Crystal & Space group & System & Theory & Magnetic moment per atom [μ_B/atom] \\
\hline
Mn1 S1 & Cmc2_1, no. 36 & uniaxial [100] strain of +0.75% & LDA & 0.00 \\